Computed values

DFT (PBEsol) predicts that TiWO5 (C2/c) has a calculated band gap of 2.09 eV.
DD-RSH-CAM gives beta-cristobalite silica (I-42d) a calculated band gap of 11.23 eV. In experiments on SiO2 (quartz, P3121), the band gap is 9.0 eV (approximate).
M06-SX gives InBiNb2O8 (I-4) a calculated band gap of 3.35 eV.
GW (G₀W₀@PBE) gives CdPbF6 (R-3) (at 6 GPa) a calculated band gap of 5.05 eV.
GW (G₀W₀@r2SCAN) predicts that C10H6B2F4N4 (C2/m) (P = 2 GPa) has a calculated band gap of 6.40 eV.
DFT (PBEsol) gives NbWMn2 (Pm-3m) a calculated band gap of 0.00 eV.
PBEsol0 predicts that CsBaI3 (Cmcm) has a calculated band gap of 5.38 eV.
DFT (r2SCAN) gives ZrTi2GeO8 (Cm) a calculated band gap of 2.97 eV.
hybrid DFT (HSE06) predicts that Al5CoPd3Pt (Pmm2) has a calculated band gap of 0.00 eV.
hybrid DFT (HSE06) predicts that CaGa4O7 (C2/c) (+0.5% uniaxial strain along [010]) has a calculated band gap of 4.42 eV.
hybrid DFT (HSE06) gives Y6AsP4Bi (C2/m) (uniaxial [001] strain of -0.8%) a calculated band gap of 0.00 eV.
DD-RSH-CAM predicts that Ag6PNbS8 (P-4m2) has a calculated band gap of 3.50 eV.
hybrid DFT (HSE06) gives K2BaMnV2O8 (P-3m1) (-1% isotropic strain within the (11-20) plane) a calculated band gap of 3.74 eV.
DD-RSH-CAM gives KTlI2 (R-3m) a calculated band gap of 4.65 eV.
DD-RSH-CAM+SOC gives C28H32CdO9 (C2) (P = 3 GPa) a calculated band gap of 4.87 eV.
DFT (PBEsol) gives TiIrCuIn (F-43m) (+1.6% isotropic strain within the (111) plane) a calculated band gap of 0.00 eV.